DFT results

r2SCAN+rVV10 run on tetragonal (P42/nmc) Hf0.5Zr0.5O2 with Al on 12.5% of the cation sites, Ce on 6.25% of the cation sites and compensating vacancies on 3.12% of the O sites, stress-free, one quasi-random Hf13Zr13Al4Ce2O62 cell (remark: the tetragonal cell is distorted, and is tetragonal only on average) finished: mean Bader charge of Al = 2.58 e, mean Bader charge of Hf = 2.73 e, mean Bader charge of Zr = 2.68 e, mean Bader charge of Ce = 2.42 e, mean Bader charge of O = -1.38 e